DFT results

Within HSE, Mn on Hf's site in monoclinic HfO2 in P21/c (charge 0, spin 3/2, about C1 symmetry, nucleus: O with 1 Mn at 2.05 Å and 3 Hf at 2.16 to 2.27 Å, 2.05 Å from the atom with the most spin) is found to have a principal component of A(¹⁷O) with the smallest absolute value of -2.03 MHz, an intermediate-magnitude principal value of the ¹⁷O hyperfine tensor of -2.33 MHz, an oxygen-17 hyperfine interaction tensor eigenvalue farthest from zero of 3.95 MHz and a core correction A1c to the ¹⁷O Fermi-contact hyperfine coupling of -1.27 MHz.

Within HSE, C_O–Cuᵢ in alpha-quartz silicon(IV) oxide in P3₂21 (charge +1, spin 1, about C1 symmetry, nucleus: O with 2 Si at 1.64 to 1.68 Å and 1 Cu at 2.05 Å, 2.6 Å from the atom with the most spin) (remark: the ground state is unsure) is found to have a principal component of A(¹⁷O) with the smallest absolute value of -17.6 MHz, an intermediate-magnitude principal value of the ¹⁷O hyperfine tensor of -18.8 MHz, an oxygen-17 hyperfine interaction tensor eigenvalue farthest from zero of -36.5 MHz and a core correction A1c to the ¹⁷O Fermi-contact hyperfine coupling of 5.01 MHz.